First-principles data

## Cu2HgSiTe2Se2 (space group Fmm2)
DFT-HSE06 results
calculated direct band gap: 0.86 eV
calculated band gap with SOC: 0.59 eV
calculated minimum vertical band gap in the presence of SOC: 0.72 eV

## C₁₆H₁₃FN₂O₆ (space group P2₁)
r2SCAN+rVV10 results
calculated direct band gap: 3.68 eV

## defect chalcopyrite Ga₂ZnTe₄
DFT-HSE06 results
calculated direct band gap: 1.99 eV
calculated band gap with SOC: 1.49 eV
calculated minimum vertical band gap in the presence of SOC: 1.68 eV
measured: band gap = 1.35 eV (defect chalcopyrite, 298 K, structure uncertain)

## cobalt gallium iridium oxide CoGa₂IrO₈ (space group Cmmm)
DFT-HSE06 results
calculated direct band gap: 1.08 eV

## cadmium zinc telluride CdZn₂Te₃ (space group Cc)
DFT-HSE06 results
calculated direct band gap: 2.01 eV
calculated band gap with SOC: 1.71 eV
calculated minimum vertical band gap in the presence of SOC: 1.71 eV

## orthorhombic TiTb₂O₅
DFT-HSE06 results
remark: 4f levels left out
calculated direct band gap: 5.28 eV

## C4H4N8 (space group P21/c)
DFT-HSE06 results
calculated direct band gap: 3.46 eV
calculated band gap with SOC: 3.40 eV

## manganese zirconium sulfide MnZrS₃ (space group P2₁/m)
DFT-HSE06 results
calculated direct band gap: 1.34 eV

## AgPt2S4 (space group P2/m)
GW (G0W0 from r2SCAN) results
calculated direct band gap: 1.45 eV
quasiparticle weight at the valence band maximum: 0.74
QP weight at the CBM: 0.76
calculated band gap with SOC: 0.99 eV
calculated minimum vertical band gap in the presence of SOC: 1.46 eV

## AsTeSe (space group C2/m)
GW (G0W0 from r2SCAN) results
calculated direct band gap: 0.72 eV
quasiparticle weight at the valence band maximum: 0.75
QP weight at the CBM: 0.76
calculated band gap with SOC: 0.54 eV
calculated minimum vertical band gap in the presence of SOC: 0.54 eV

## Ca₃P₃N₇ (space group P2/c)
DFT-HSE06 results
calculated direct band gap: 4.77 eV
calculated band gap with SOC: 4.60 eV

## CrNdO₄Cl (space group C2/m)
DFT-HSE06 results
remark: 4f levels left out
calculated direct band gap: 3.05 eV